[BEEF-vdW] TaPd9In2 [I4/mmm]: average DOS within approximately ±0.4 eV of the Fermi level = 0.379 states/eV per atom
[PBEsol] Pd5CuSe8 [I-4m2], neutral Se vacancy (next to 4 Pd), 28-atom cell: average DOS within approximately ±0.4 eV of the Fermi level = 0.501 states/eV per atom
[r²SCAN] Ca2Zn6Si3 [P31m], point defect Zn_Ca (q = 0), 33 atoms/cell (remark: doubtful: the cell's symmetry or starting geometry may have kept it from a lower structure): average DOS within approximately ±0.4 eV of the Fermi level = 0.232 states/eV per atom
[r2SCAN-L] CrPt6Au [P4/mmm]: average DOS within approximately ±0.4 eV of the Fermi level = 1.104 states/eV per atom, DOS spin polarization near EF = 26.49 %, largest local spin magnetic moment μ_spin = 2.664 μB
[MVS] Ta2Mo2S5Se3 [P3m1]: average DOS within approximately ±0.4 eV of the Fermi level = 0.338 states/eV per atom
[HSE06] LaAuCuGa2 [Cmme], point defect Li_Au, 1/6 substitution: average DOS within approximately ±0.4 eV of the Fermi level = 0.457 states/eV per atom
[PBEsol] LaAu10Ag2 [P-1], point defect H_i (q = 0), 26 atoms/cell: average DOS within approximately ±0.4 eV of the Fermi level = 0.302 states/eV per atom
[HSE06] HfRuPdGa [I-4m2], point defect V_Ga (q = 0), 32 atoms/cell: average DOS within approximately ±0.4 eV of the Fermi level = 0.302 states/eV per atom
[vdW-DF-C09] Hf3TaS7Se [P3m1]: average DOS within approximately ±0.4 eV of the Fermi level = 0.228 states/eV per atom
[PBEsol] W2Mo5CrN8 [P3m1], point defect C_N (site 5 of 8), 12.5% C substitution: average DOS within approximately ±0.4 eV of the Fermi level = 0.436 states/eV per atom
[HSE06] Pt3Ag3Te8 [R-3m], point defect Ag_Te (q = 0) (next to 1 Ag and 3 Pt), 28 atoms/cell: average DOS within approximately ±0.4 eV of the Fermi level = 0.429 states/eV per atom
[HSE06] Ta4Mo2RuCo [R-3m], Ti substituting for Mo, 1 in 8: average DOS within approximately ±0.4 eV of the Fermi level = 0.312 states/eV per atom, DOS spin polarization near EF = 12.47 %, M_tot per cell = 8.602 μB, largest local spin magnetic moment μ_spin = 1.894 μB
[r²SCAN] RuNiCu4Al6 [P4mm], point defect V_Al (q = 0) (site 6 of 6), 48 atoms/cell: average DOS within approximately ±0.4 eV of the Fermi level = 0.282 states/eV per atom
[HSE06] tetragonal YC2 [I4/mmm], point defect S_C, 3.12% S substitution: average DOS within approximately ±0.4 eV of the Fermi level = 0.220 states/eV per atom
[r2SCAN+rVV10] TiCrC [R3m], point defect V_Cr (q = 0), 36 atoms/cell: average DOS within approximately ±0.4 eV of the Fermi level = 0.745 states/eV per atom
[HISS] Sr3MgP [Pm-3m]: average DOS within approximately ±0.4 eV of the Fermi level = 0.676 states/eV per atom
[r2SCAN+D3(BJ)-ATM] VPd6Sb [P4/mmm], neutral Pd vacancy (next to 8 Pd and 4 Sb), 32-atom cell: average DOS within approximately ±0.4 eV of the Fermi level = 0.684 states/eV per atom, DOS spin polarization near EF = 44.45 %, M_tot per cell = 7.957 μB, largest local spin magnetic moment μ_spin = 1.988 μB
[HISS] Co2FeSi [Fm-3m], W substituting for Si, 1 in 8: average DOS within approximately ±0.4 eV of the Fermi level = 0.169 states/eV per atom, DOS spin polarization near EF = 95.56 %, M_tot per cell = 50 μB, largest local spin magnetic moment μ_spin = 3.421 μB
[r²SCAN] Hf2TiN2 [C2/m], point defect C_N (next to 5 Hf and 1 Ti), 1/12 substitution: average DOS within approximately ±0.4 eV of the Fermi level = 0.411 states/eV per atom
[GAM] Mg2YCu9 [C2/m]: average DOS within approximately ±0.4 eV of the Fermi level = 0.425 states/eV per atom
[HSE12s] Mg3In [P63/mmc]: average DOS within approximately ±0.4 eV of the Fermi level = 0.403 states/eV per atom
[HSE06] Ca2CuZn4Ge3 [C222], point defect Ga_Ge (4-fold site), 1/9 substitution: average DOS within approximately ±0.4 eV of the Fermi level = 0.242 states/eV per atom
[r2SCAN+SOC] Hf3S2Te4 [P3m1] (remark: doubtful): average DOS within approximately ±0.4 eV of the Fermi level = 0.182 states/eV per atom
[HSE06] Ti2CrPt2CuAl2 [P-4m2], point defect Mg_Ti, 1/8 substitution: average DOS within approximately ±0.4 eV of the Fermi level = 0.299 states/eV per atom